We ran GGA-PBEsol on Hf₄Mn (No. 87) (at the lattice parameters of Ta₄Mn) and found that its electronic density of states near the Fermi level (within about 0.2 eV) is 0.927 states/eV per atom.
When Ru₂Ni₄AlGe₅ (No. 139) is calculated with r²SCAN+rVV10, the cell volume per atom is 12.6 Å³/atom.